According to optPBE-vdW, tetragonal Ti5WRu4 [P4/mmm] has a near-Fermi-level density of states (DOS, window half-width ≈ 0.4 eV) of 0.513 states/eV per atom.
At the PBEsol level, the (10-11) surface of V7Co6 [R-3m] (11.9 Å film) shows a specific surface energy of 3.35 J m-2.